Calculated properties

| Compound | Space group | Theory | Calculated Eg [eV] |
|---|---|---|---|
| monoclinic Zn3Al2Te6 | C2, monoclinic | HSE | 2.26 |